Computed values

Within DFT (PBE), the (100) MnSnGe surface (P4/nmm, No. 129) (8.6 Å film) (remark: not the ground state) is found to have a surface energy of 0.61 J/m2.

the (11-20) Ag<sub>2</sub>In surface (R3m, No. 160) (4.5 Å film) was studied in DFT-LDA, where its mean distance to the closest neighbouring atom equals 2.726 angstrom, its slab thickness d between the centres of the outermost atoms equals 3.598 angstrom and its shortest interatomic distance equals 2.661 angstrom.